Si4(OH)5F11 in P1
functional: r2SCAN+rVV10
atomic volume: 8 Å³ per atom

SrMn2Sb2 in P-3m1
functional: r2SCAN
atomic volume: 28 Å³ per atom